{"compound": "amorphous SiO2 with a free OH density of 1.4 nm⁻²", "system": "etch step (*O)2SiF2 + HF(g) → (*O)SiF3 + *OH (HF breaking the Si-O back bond, with a neighbouring group of the surface as the proton's relay; once the site has reacted with 1 HF), attack on the 1.60 Å bond of the Si with pre-reaction bonds to F (1.58, 1.58 Å) and O (1.59, 1.60 Å), in a cell of 1.45 nm²", "method": "transition-state theory on r²SCAN+rVV10", "remark": "this method missed its lab check on barriers; in some methods the barrier is that of a needless saddle; one patch of a glass that a learned potential made; one site of one small amorphous model; other bonds change too; the surface is metastable, as it has a lower form", "log10 of the elementary-step rate constant in s⁻¹ from the adsorbed state at T = 25 °C": -9.7, "log10 of the elementary-step rate constant in s⁻¹ from the adsorbed state at T = 250 °C": 0.0, "log10 of the elementary-step rate constant in s⁻¹ from the adsorbed state at T = 600 °C": 5.2}